Simulation summary

Compound	Symmetry	System	Method	Aluminum-27 nuclear quadrupole coupling eQV_zz/h [MHz]	net unpaired spin inside the atomic Voronoi polyhedron [electrons]
α-aluminum oxide	No. 167	Cl_{O}-C_{Al} associate, charge +1, spin 1/2, about C1 symmetry, nucleus: Al with 6 O at 1.81 to 2.04 Å, 3.03 Å from the atom with the most spin	DD-PBE0 on HSE06 geometries	3.83	0.007
aluminum nitride (AlN)	-	S_{N}-S_{N} associate, charge -1, spin 1/2, about Cs symmetry, nucleus: Al with 4 N at 1.88 to 1.91 Å, 3.27 Å from the atom with the most spin	PBEsol on HSE06 geometries	-2.40	0.011